Computed values

We ran r2SCAN+rVV10 with HSE06 band edges on a vertical MoSe2/BiBrTe heterostructure of monolayers and found that its conduction band discontinuity ΔE_c (positive if higher in MoSe2) is 0.676 eV. We ran r2SCAN+rVV10 with HSE06 band edges on a vertical MgCl2/W0.25Mo0.75Se2 heterostructure of monolayers and found that its conduction band discontinuity ΔE_c (positive if higher in MgCl2) is 1.98 eV. We ran r2SCAN+rVV10 with HSE06 band edges on MoTeSe on ZrS2 and found that its conduction band discontinuity ΔE_c (positive if higher in MoTeSe) is 0.748 eV. We ran r2SCAN+rVV10 with HSE06 band edges on a vertical CaI2/PtTeSe heterostructure of monolayers and found that its conduction band discontinuity ΔE_c (positive if higher in CaI2) is 2.05 eV. When arsenene on MgAl2Se4 is calculated with r2SCAN+rVV10 with HSE06 band edges, the conduction band discontinuity ΔE_c (positive if higher in arsenene) is -0.303 eV. When a vertical InSe/GaSe heterostructure of monolayers is calculated with r2SCAN+rVV10 with HSE06 band edges, the conduction band discontinuity ΔE_c (positive if higher in InSe) is -0.701 eV. When a vertical GeI2/Bi2Te3 heterostructure of monolayers is calculated with r2SCAN+rVV10 with HSE06 band edges, the conduction band discontinuity ΔE_c (positive if higher in GeI2) is 1.40 eV. We ran r2SCAN+rVV10 with HSE06 band edges on a vertical CdCl2/MoO3 heterostructure of monolayers and found that its conduction band discontinuity ΔE_c (positive if higher in CdCl2) is 3.02 eV.